Calculated properties

At the hybrid DFT (HSE06) level, the (010) surface of Cs₂LiSb (No. 63) (slab thickness = 21.8 Å) shows a calculated electronic band gap of 0.61 eV. According to hybrid DFT (HSE06), neutral Vac_O in SrBi₂O₆ (No. 193) (vs. pure elements, 36 atoms/cell) (remark: doubtful: it includes the strain energy of another functional's geometry) has a ΔE_f of 1.45 eV. At the DFT (r2SCAN) level, neutral Vac_In (site 2 of 4) in In₄Ga₃BP₈ (No. 3) (supercell of 32 atoms) shows a mean outward displacement of first-shell atoms from the defect site of -0.118 Å and a displacement d_max of the most displaced host atom of 0.230 Å. According to DFT (PBEsol), a (11-20) slab of CaZrP₂ (thickness: approx. 9 Å, indexing: ordered cell, substitution: Mg for outermost Ca) has an average nearest-neighbor distance ⟨d_NN⟩ of 2.582 Å, a thickness t measured between outermost atomic centres of 7.807 Å and a distance from a substituted site to the nearest host atom in the film of 2.548 Å. According to DFT (PBEsol), Mn₂Ag₂AlS₆ (No. 12) has a mean atomic volume of 19.3 Å³/atom. At the AM05 level, a (001) slab of Fe₄Al₃ (~10 Å thick ({100} of the parent cubic lattice), outermost Al replaced by In) shows a workfunction of 3.69 eV. According to r²SCAN+D3(BJ)-ATM, the (100) surface of Zn6S5Te (C2) (17.4 Å film) has an E_vac − E_VBM of 5.88 eV. At the hybrid DFT (HSE06) level, the (10-10) surface of GdPdTl (No. 189) (slab thickness = 6.7 Å) shows a calculated electronic band gap of 0.00 eV. According to DFT (PBEsol), LaCuRhGe₂ (No. 119) has a mean atomic volume of 18.1 Å³/atom. At the DFT (LDA) level, the (110) surface of SnSeTe (No. 12) (slab thickness = 7.6 Å) shows a DOS within ~0.2 eV of E_F of 0.478 states/eV per atom. At the HISS level, N_O (site 3 of 3) in LaLuSc₂O₆ (No. 44) (1 out of 18) (remark: doubtful) shows a calculated largest E_g near the Fermi energy of 3.100 eV. According to r²SCAN+SOC, MgHf₂C (No. 166) has a DOS within ~0.2 eV of E_F of 0.444 states/eV per atom and a mean Fermi velocity ⟨v_F⟩ of 3.816 10⁵ m/s. At the MACE-MPA-0 (machine-learned potential) level, Lu4S3O4 (Amm2) shows a maximum phonon frequency at Γ (simulation cell) of 494.4 cm^-1. According to PBEsol+DMFT, Ta₂VN₃ (No. 155) has a largest paramagnetic-state d-shell local moment at long times of 0.091 μB, an instantaneous d-shell moment (maximum over sites) of 1.642 μB and a quasiparticle mass enhancement of 1.121. According to DFT (r2SCAN), ScZnVO₄ (No. 74) has a spin polarisation in the vicinity of the Fermi level of 100 % and a maximum site-projected spin moment of 1.622 μB. At the DFT (r2SCAN) level, Ti₅In₃ (No. 193) shows an a-axis lattice constant of 8.058 Å and a cell length c of 5.442 Å. At the PBEsol+D3(BJ) level, the (100) surface of CeTeCl (No. 129) (slab thickness = 6.6 Å) (remark: doubtful) shows a workfunction of 4.23 eV. According to DFT (PBEsol), the (101) surface of Ag₃Cu₇ (No. 123) (slab thickness = 11.2 Å) has a workfunction of 4.46 eV. According to DFT (r2SCAN), a (100) slab of CaAu₂In₂ (ca. 9 Å thick, in the ordered crystal's own setting) has a DOS within ~0.2 eV of E_F of 0.541 states/eV per atom. According to DFT (PBEsol), Ta₄NiPt₃Si₄ (No. 215) has a DOS within ~0.4 eV of E_F of 0.866 states/eV per atom. At the DFT (LDA) level, Ga_Ti in dititanium carbide (No. 141) (1 out of 16) (remark: doubtful: it includes the strain energy of another functional's geometry) shows a substitution energy of 1.98 eV. At the DFT (PBEsol) level, Ni_Au in HfAuIn (No. 187) (1 out of 12) shows a DOS within ~0.4 eV of E_F of 0.520 states/eV per atom. According to DFT (r2SCAN), Re substituting for Zr (12-fold site) in Zr5Te4 (I4/m) (1 in 15) has an a-axis lattice constant of 10.80 Å, a cell length c of 3.864 Å, a ⟨d_NN⟩ (dopant site, 12-fold coordination) of 3.067 Å and a ΔV/V (per-atom volumes) of -1.497 %. According to hybrid DFT (HSE06), W_Nb in YNb₂Al₄ (No. 139) (1 out of 8) has a DOS within ~0.4 eV of E_F of 0.329 states/eV per atom. According to HSE06+D3, a 2D sheet of rhombohedral arsenic tritelluride (layer number N = 1) has a calculated E_g^dir of 1.008 eV and an orientationally averaged effective hole mass (harmonic average) of 0.239 mₑ. As measured, bulk As2Te3 (monoclinic, C2/m) has a band gap of 1.0 eV (0 K). According to r²SCAN+SOC, neutral Gaᵢ in Y₃TiGa₁₂ (No. 123) (supercell of 32 atoms) has a DOS within ~0.4 eV of E_F of 0.377 states/eV per atom. At the PET-OMAD-S (machine-learned potential) level, SrAgGa₆ (No. 123) shows a bulk modulus K of 57 GPa. At the DFT (r2SCAN) level, the (010) surface of Mg₅VO₆ (No. 12) (slab thickness = 13.4 Å) shows an average nearest-neighbor distance ⟨d_NN⟩ of 2.056 Å, a film thickness t from the outermost nuclear positions of 11.85 Å and a closest atom–atom distance of 1.961 Å. At the DFT (PBEsol) level, the (10-11) surface of PrAl₂Si₂ (No. 164) (slab thickness = 12.7 Å) shows a DOS within ~0.2 eV of E_F of 1.521 states/eV per atom, a spin polarisation in the vicinity of the Fermi level of 80.59 % and a maximum site-projected spin moment of 2.130 μB. At the SevenNet-l3i5 (machine-learned potential) level, Nb_Zr (site 2 of 2) in ZrMoN₂ (No. 148) (1 out of 12) shows a substitution energy of 0.87 eV. At the DFT (PBEsol) level, HgBiAs (No. 160) shows a c13 of 15.05 GPa, a c33 of 32.39 GPa, a c44 of 14.30 GPa, a Poisson's ratio (Hill) of 0.293, a v_L (polycrystal) of 2.084 km s⁻¹ and a polycrystalline transverse sound velocity of 1.127 km s⁻¹. At the DFT (PBEsol) level, Sn4Ge6S2TeSe7 (Pm) shows a calculated density of 5.835 g/cm³, an average nearest-neighbor distance ⟨d_NN⟩ of 2.714 Å, an a-axis lattice constant of 6.955 Å, a unit cell dimension b of 4.019 Å, a cell length c of 17.00 Å and a cell angle beta (conventional cell) of 97.56 deg.